Rb2Ag(SCN)3 (P21/c) by r²SCAN => Bader partial charge averaged over Rb sites 0.89 e, Bader partial charge averaged over Ag sites 0.44 e, Bader partial charge averaged over C sites 0.53 e, Bader partial charge averaged over N sites -1.41 e, Bader partial charge averaged over S sites 0.14 e
Sr3Cr(BO3)3 (R-3) by r2SCAN+U => Bader partial charge averaged over Sr sites 1.65 e, Bader partial charge averaged over Cr sites 1.92 e, Bader partial charge averaged over B sites 2.40 e, Bader partial charge averaged over O sites -1.56 e
MoPd2Au (R3m) by r²SCAN => Bader partial charge averaged over Mo sites 0.62 e, Bader partial charge averaged over Pd sites -0.25 e, Bader partial charge averaged over Au sites -0.12 e
AcHI (R-3m) by r2SCAN+rVV10 => Bader partial charge averaged over Ac sites 1.54 e, Bader partial charge averaged over H sites -0.82 e, Bader partial charge averaged over I sites -0.71 e
Sr2Zn2Ga (C2/m) by r²SCAN => Bader partial charge averaged over Sr sites 1.28 e, Bader partial charge averaged over Zn sites -0.83 e, Bader partial charge averaged over Ga sites -0.91 e
La6Ti3S14 (P3) by r²SCAN => Bader partial charge averaged over La sites 1.94 e, Bader partial charge averaged over Ti sites 1.71 e, Bader partial charge averaged over S sites -1.20 e
Mg2NbBO6 (Pnma) by r²SCAN => Bader partial charge averaged over Mg sites 1.76 e, Bader partial charge averaged over Nb sites 2.85 e, Bader partial charge averaged over B sites 2.42 e, Bader partial charge averaged over O sites -1.47 e
MnNb3Se8 (P-6m2) by r2SCAN+rVV10 => Bader partial charge averaged over Mn sites 1.05 e, Bader partial charge averaged over Nb sites 1.53 e, Bader partial charge averaged over Se sites -0.70 e
Ba7IrAu3 (Cm) by r²SCAN => Bader partial charge averaged over Ba sites 0.97 e, Bader partial charge averaged over Ir sites -2.09 e, Bader partial charge averaged over Au sites -1.56 e
VCr2B2 (P4/mbm) by r²SCAN => Bader partial charge averaged over V sites 0.89 e, Bader partial charge averaged over Cr sites 0.62 e, Bader partial charge averaged over B sites -1.06 e
ScNi4 (C2/m) by r²SCAN => Bader partial charge averaged over Sc sites 1.62 e, Bader partial charge averaged over Ni sites -0.40 e
Cs2BeHfS4 (Fddd) by r2SCAN+rVV10 => Bader partial charge averaged over Cs sites 0.83 e, Bader partial charge averaged over Be sites 1.66 e, Bader partial charge averaged over Hf sites 2.05 e, Bader partial charge averaged over S sites -1.34 e